First-principles data

Task: estimate the HISS result for oxygen vacancy (V_O) close to the interface between amorphous La2O3 and amorphous SiO2 (site in the amorphous SiO2 film, 3.3 Å off interface 1, CN = 2 (Si)) (remark: one site in one model; the same calculation in HSE06 missed its lab check).
Answer: (+2/0) charge transition level above the VBM of amorphous La2O3 1.13 eV